Computed values

| Crystal | Theory | Smallest distance between two Rh atoms [Å] |
|---|---|---|
| Σ53 (720)[001] symmetric tilt grain boundary in fcc Rh | DFT (r2SCAN) | 2.39 |